When ZnScInO4 (R3m) (in the unit cell of InGaZnO4) is calculated with r2SCAN, the ⟨d_NN⟩ is 1.980 angstrom and the average Sc-site bond length (5 nearest neighbors) is 1.980 angstrom.

We ran r2SCAN on gallium antimonide (sheared by +3.6% between the [001] and [110] axes) and found that its ⟨d_NN⟩ is 2.635 angstrom, its shortest Sb–neighbor distance in the first coordination shell is 2.635 angstrom and its d_max from Sb to its first coordination shell is 2.677 angstrom.

When Ga3In2P5 (I-4m2) (in the unit cell of In2Ga3As5) is calculated with r2SCAN, the ⟨d_NN⟩ is 2.504 angstrom and the average P-site bond length (4 nearest neighbors) is 2.533 angstrom.

When wurtzite beryllium selenide (sheared by +4.5% between the [1-100] and [11-20] axes) is calculated with r2SCAN, the ⟨d_NN⟩ is 2.218 angstrom, the shortest Be–neighbor distance in the first coordination shell is 2.218 angstrom and the d_max from Be to its first coordination shell is 2.256 angstrom.

When LiNbO3-type zinc metastannate (R3c) (+3% (11-20) biaxial strain, out-of-plane dimension fixed) is calculated with r2SCAN, the ⟨d_NN⟩ is 2.028 angstrom, the shortest Sn–neighbor distance in the first coordination shell is 2.066 angstrom and the d_max from Sn to its first coordination shell is 2.148 angstrom.

We ran PBEsol on CuCdLa2 (Pm) (in the unit cell of La2AuCu) and found that its ⟨d_NN⟩ is 2.914 angstrom and its average Cd-site bond length (9 nearest neighbors) is 3.076 angstrom.

We ran r2SCAN on Zn2Ir (Fm-3m) and found that its ⟨d_NN⟩ is 2.526 angstrom, its lattice parameter a is 5.835 angstrom and its average Zn-site bond length (4 nearest neighbors) is 2.526 angstrom.

We ran r2SCAN+D3(BJ) on Bi4Te3S3 (Pmn21) (sheared by +2.25% between the [010] and [100] axes) and found that its ⟨d_NN⟩ is 2.756 angstrom, its shortest Te–neighbor distance in the first coordination shell is 2.897 angstrom and its d_max from Te to its first coordination shell is 3.367 angstrom.

We ran r2SCAN on YAg2RbCl6 (R-3) (in the unit cell of KAg2YCl6) and found that its ⟨d_NN⟩ is 2.715 angstrom and its average Rb-site bond length (6 nearest neighbors) is 3.212 angstrom.

When VZr3N4 (Pmm2) (in the unit cell of Zr3TiN4) is calculated with r2SCAN, the ⟨d_NN⟩ is 2.230 angstrom and the average V-site bond length (6 nearest neighbors) is 2.208 angstrom.

We ran r2SCAN on calcium indate (Fd-3m) (in the unit cell of CaY2O4) and found that its ⟨d_NN⟩ is 2.272 angstrom and its average In-site bond length (6 nearest neighbors) is 2.261 angstrom.

When SnAlTe3 (P-31m) (in the unit cell of AlGeTe3) is calculated with r2SCAN+rVV10, the ⟨d_NN⟩ is 2.737 angstrom and the average Sn-site bond length (4 nearest neighbors) is 2.720 angstrom.

When half-Heusler PtMgSb (F-43m) (+1% (110) biaxial strain, out-of-plane dimension fixed) is calculated with r2SCAN, the ⟨d_NN⟩ is 2.739 angstrom, the shortest Sb–neighbor distance in the first coordination shell is 2.739 angstrom and the d_max from Sb to its first coordination shell is 2.747 angstrom.

We ran HSE06 on PbZn5S4Te2 (Cm) (on the lattice of HgZn5S4Te2) and found that its ⟨d_NN⟩ is 2.412 angstrom and its average Pb-site bond length (4 nearest neighbors) is 2.757 angstrom.

We ran r2SCAN on Zn3Ba2 (Immm) (in the unit cell of Ca2Zn3) and found that its ⟨d_NN⟩ is 2.808 angstrom and its average Ba-site bond length (15 nearest neighbors) is 3.406 angstrom.

When GaZr2N (P63/mmc) (in the unit cell of Ti2GaN) is calculated with r2SCAN, the ⟨d_NN⟩ is 2.277 angstrom and the average Zr-site bond length (3 nearest neighbors) is 2.141 angstrom.